r2SCAN meta-GGA run on TiTa₂Al₂ [P4/mbm] finished: volume = 16.8 Å³ per atom
r2SCAN meta-GGA run on Ba3Ga2Al3 [P63/mmc] finished: volume = 28.2 Å³ per atom